Simulation summary

tetragonal In3S4 (indium sulfide) (space group I4_1/amd), Pb_{In} (6-fold site), substituted fraction x = 1/12 | PBEsol+D3(BJ) | density of states within about 0.4 eV of the Fermi level: 0.250 states/eV per atom
A15 PtTi3, Be_{Pt}, substituted fraction x = 1/8 | SOGGA | density of states within about 0.4 eV of the Fermi level: 1.180 states/eV per atom